We ran AM05 on P substituting for O in alpha-cristobalite GeO2 (P41212) (1 in 16) and found that its net spin moment of the cell is 1 μB and its largest spin moment on one atom is 0.386 μB.